Computed values

cubic Laves phase YCo$_{2}$ in Fd$\bar{3}$m, #227, spin polarization neglected by DFT-r2SCAN => formation energy per atom 0.08 eV atom⁻¹
monoclinic Zr$_{4}$TaN$_{7}$ in C2, #5 by HSEsol => formation energy per atom -1.66 eV atom⁻¹
tetragonal SrCuPF in P4/nmm, #129 by r²SCAN+rVV10, for the best-conducting or the mean polarisation (remark: above a zero of ε1 at 1.04 eV that is too damped to count) => first plasmon energy E$_{p}$ (best-conducting or mean polarisation) 11.13 eV
rhombohedral AlMo(BO$_{3}$)$_{2}$ in R$\bar{3}$, #148, temperature: 300 by r²SCAN+U (remark: without scattering by spins) => lattice thermal conductivity along the most conductive direction at 300 K (BTE, r2SCAN+U) 35.39 W/(m·K), average κ$_{L}$ at 300 K without isotope scattering (r2SCAN+U, phonon BTE) 34.61 W/(m·K), a-axis lattice thermal conductivity κ$_{lat}$ at 300 K (r2SCAN+U, phonon BTE) 35.39 W/(m·K), b-axis lattice thermal conductivity κ$_{l}$ at T = 300 K from Boltzmann transport theory at the r²SCAN+U level 35.39 W/(m·K), c-axis lattice thermal conductivity at 300 K from the Boltzmann transport equation with r2SCAN+U 27.08 W/(m·K)